{"formula": "atomic O adsorbed on fluorinated bixbyite In2O3(111), with 10.1 F per nm²", "case": "coverage of 0.56 nm⁻²", "xc": "RPBE-D3//r²SCAN+rVV10", "remark": "not checked against measurements; one of several forms of this termination; a bond of the surface opens", "adsorption energy E_ads (negative = exothermic) [eV]": -1.60, "adsorption energy referenced to half a gas-phase O2 molecule [eV]": 1.30}
{"formula": "(110) face of silicon capped with chlorine atoms", "case": "reaction GeH4(g) + Cl* → GeH3* + HCl(g) (exchange with a surface group; the two bonds swap partners) at a surface Si atom, in-plane supercell area 1.25 nm²", "xc": "r²SCAN+rVV10", "remark": "includes the strain of a crowded layer", "transition-state interatomic distance of the Ge–Si bond made in the reaction [angstrom]": 2.79, "transition-state interatomic distance of the H–Cl bond made in the reaction [angstrom]": 1.50, "d(Ge–H) at the TS (bond cleaved) [angstrom]": 1.96, "d(Si–Cl) at the TS (bond cleaved) [angstrom]": 3.08, "lower bound on ν_imag at the transition state [1/cm]": 183}
{"formula": "Be-substituted polar orthorhombic ZrO2 with Be on 3.12% of cation sites and 1.56% of the O sites vacant to compensate it", "case": "zero stress, one Zr31BeO63 special quasirandom structure (SQS)", "xc": "r2SCAN meta-GGA", "one third of the trace of the static dielectric tensor at fixed strain": 27.1, "static relative permittivity εr along the long axis a at constant strain": 22.0, "b-axis static k value at fixed strain": 28.3, "κ along the polar axis c (static, fixed strain)": 31.1}
{"formula": "the reaction CN* → C* + N* on Rh(111)", "xc": "RPBE//rev-vdW-DF2", "remark": "not checked against measurements", "reaction energy for separately adsorbed reactants and products [eV]": -0.30}